amorphous indium-zinc oxide (2:1 In:Zn), In atom (bonded to 5 O; 3.99 Å from the defect) at interstitial H (charge -1; as H on metal; nearest metals Zn at 1.6 Å, Zn at 2.2 Å, Zn at 2.7 Å, In at 2.8 Å and Zn at 3.0 Å)
functional: DFT-r2SCAN
remark: such values missed their lab check, which had only other elements; a learned potential made the glass; usually not the lowest form at this charge; includes a lasting rearrangement of the glass
quadrupole coupling constant C_Q of ¹¹⁵In: -85 MHz
quadrupolar asymmetry parameter η_Q: 0.52

amorphous In-Ga-Zn-O (In:Ga:Zn = 2:1:3), In atom (bonded to 5 O; to 6 O without the defect; 2.18 Å from the defect) at an O vacancy (charge 0; the missing O was bonded to 3 In and 1 Zn; nearest metals In at 2.2 Å, In at 2.3 Å, Zn at 2.4 Å, Zn at 3.2 Å and Zn at 3.2 Å)
functional: HSE06 on r2SCAN geometries
remark: such values missed their lab check, which had only other elements; a learned potential made the glass; it may ionize in a larger cell; includes a lasting rearrangement of the glass
quadrupole coupling constant C_Q of ¹¹⁵In: 200 MHz

amorphous In2O3, In atom (bonded to 5 O; to 4 O without the defect; 2.80 Å from the defect) at interstitial H (charge -1; as a hydroxyl; nearest metals In at 2.5 Å, In at 2.6 Å, In at 2.8 Å, In at 2.9 Å and In at 3.3 Å)
functional: DFT-r2SCAN
remark: such values missed their lab check, which had only other elements; a learned potential made the glass; it may ionize in a larger cell; metals trap two of the electrons, and in HSE06 such forms are almost never as stable as charge +1
quadrupole coupling constant C_Q of ¹¹⁵In: -186 MHz
quadrupolar asymmetry parameter η_Q: 0.18

amorphous In-Ga oxide (In:Ga = 1:2), In atom (bonded to 6 O at 2.10 to 2.48 Å), defect-free, quenched sample 7
functional: DFT-r2SCAN
remark: such values missed their lab check, which had only other elements; a learned potential made the glass
quadrupole coupling constant C_Q of ¹¹⁵In: 340 MHz
quadrupolar asymmetry parameter η_Q: 0.26

amorphous indium-zinc oxide (5:1 In:Zn), In atom (bonded to 6 O; 3.17 Å from the defect) at interstitial H (charge +1; as a hydroxyl; nearest metals In at 2.4 Å, In at 2.6 Å, Zn at 2.8 Å, In at 2.8 Å and In at 2.8 Å)
functional: DFT-r2SCAN
remark: such values missed their lab check, which had only other elements; a learned potential made the glass
quadrupole coupling constant C_Q of ¹¹⁵In: 281 MHz
quadrupolar asymmetry parameter η_Q: 0.69

amorphous In-Ga-Zn-O (In:Ga:Zn = 10:1:1), In atom (bonded to 6 O at 2.08 to 2.26 Å), defect-free, quenched sample 5
functional: HSE06 on r2SCAN geometries
remark: such values missed their lab check, which had only other elements; a learned potential made the glass
quadrupole coupling constant C_Q of ¹¹⁵In: -195 MHz

amorphous indium-gallium oxide (1:1 In:Ga), In atom (bonded to 6 O at 2.15 to 2.34 Å), defect-free, quenched sample 6
functional: HSE06 on r2SCAN geometries
remark: such values missed their lab check, which had only other elements; a learned potential made the glass; the sign means little, as η is near 1
quadrupole coupling constant C_Q of ¹¹⁵In: 165 MHz

amorphous In-Ga-Zn-O (In:Ga:Zn = 4:1:1), In atom (bonded to 5 O; to 6 O without the defect; 3.63 Å from the defect) at an O vacancy holding one H (charge +1; as H on metal; the missing O was bonded to 3 In; nearest metals In at 2.1 Å, In at 2.2 Å, In at 2.2 Å, In at 3.0 Å and In at 3.5 Å)
functional: HSE06 on r2SCAN geometries
remark: such values missed their lab check, which had only other elements; a learned potential made the glass; the sign means little, as η is near 1
quadrupole coupling constant C_Q of ¹¹⁵In: -234 MHz

amorphous In-Ga-Zn-O (In:Ga:Zn = 2:3:1), In atom (bonded to 6 O; 3.65 Å from the defect) at an O vacancy (charge 0; the missing O was bonded to 3 In; nearest metals In at 1.8 Å, In at 2.0 Å, In at 2.5 Å, Zn at 3.4 Å and Ga at 3.5 Å)
functional: HSE06 on r2SCAN geometries
remark: such values missed their lab check, which had only other elements; a learned potential made the glass
quadrupole coupling constant C_Q of ¹¹⁵In: 128 MHz

amorphous indium-gallium oxide (1:5 In:Ga), In atom (bonded to 5 O; 3.81 Å from the defect) at an O vacancy (charge 0; the missing O was bonded to 2 In and 2 Ga; nearest metals Ga at 1.0 Å, Ga at 2.2 Å, In at 2.2 Å, In at 2.8 Å and Ga at 3.2 Å)
functional: LAK on r2SCAN geometries
remark: such values missed their lab check, which had only other elements; a learned potential made the glass
quadrupole coupling constant C_Q of ¹¹⁵In: 156 MHz

InGaZnO₄ in the amorphous phase, In atom (bonded to 5 O and 1 H; to 6 O without the defect; 1.90 Å from the defect) at interstitial H (charge -1; as H on metal; nearest metals Zn at 1.6 Å, In at 1.9 Å, Zn at 2.5 Å, Ga at 3.5 Å and Ga at 3.5 Å)
functional: HSE06 on r2SCAN geometries
remark: such values missed their lab check, which had only other elements; a learned potential made the glass; usually not the lowest form at this charge
quadrupole coupling constant C_Q of ¹¹⁵In: 56 MHz

amorphous indium-gallium oxide (3:1 In:Ga), In atom (bonded to 6 O and 1 H; to 6 O without the defect; 2.32 Å from the defect) at interstitial H (charge -1; as H on metal; nearest metals In at 1.8 Å, In at 2.3 Å, Ga at 2.4 Å, Ga at 2.6 Å and Ga at 2.9 Å)
functional: LAK on r2SCAN geometries
remark: such values missed their lab check, which had only other elements; a learned potential made the glass; it may ionize in a larger cell; usually not the lowest form at this charge
quadrupole coupling constant C_Q of ¹¹⁵In: 244 MHz